Simulation summary

| Crystal | Space group | System | Functional | Remark | Calculated E_gap [eV] | experimental value |
|---|---|---|---|---|---|---|
| BW2 | I4/mcm, tetragonal | - | BLYP | - | 0.00 | band gap = 0 eV (a metal, no gap) |
| AlPRb | C2/m, monoclinic | - | HSE | - | 1.22 | - |
| LuScH2Br4 | P-3m1 | 2 + 2 superlattice | HSE06+D3(BJ) | - | 3.69 | - |
| ScInN2 | P-4m2 | 1 + 1 superlattice | HSE | - | 2.31 | - |
| CuIrTi2Zr2 | Pmm2, orthorhombic | superlattice period 2 + 2 | HISS | - | 0.00 | - |
| Gd2VAsO8 | I-4m2 | 1 + 1 superlattice | HSE | - | 5.05 | - |
| GeIr3Si | P2/c, monoclinic | superlattice period 2 + 2 | GGA-PBEsol | - | 0.00 | - |
| Bi2NiSn | P3m1, trigonal | - | HSE | - | 0.00 | - |
| Cs2Au2TeSe | C2/m | 2 + 2 superlattice | HSE | - | 2.55 | - |
| Fe4Ti2SiGe | P4/mmm | 3 + 3 superlattice | LC-ωPBE | doubtful: differences from other cells or methods may come from unequal k-meshes, smearings or other settings | 6.36 | - |
| Ca2CuGe3Zn4 | P-4m2, tetragonal | - | GGA-PBEsol | - | 0.00 | - |
| As4BeGeHgSi | I-4, tetragonal | superlattice period 1 + 1 | EV93 | - | 0.68 | - |
| NaCl-type CdTe | - | - | HSE12s | - | 0.00 | CdTe (sphalerite, F-43m): band gap = 1.5 eV (at Γ) |
| Na2GeO3 | Cmc21 | - | GW (G0W0 from HSE06) | - | 6.40 | - |
| CdI2-type GeS2 | - | - | HSE06+D3 | - | 1.54 | GeS2 (amorphous): optical gap = 3.2 eV (298 K, approximate) |
| GaPd2Sr2 | Fdd2, orthorhombic | - | r2SCAN+D3(BJ) | - | 0.00 | - |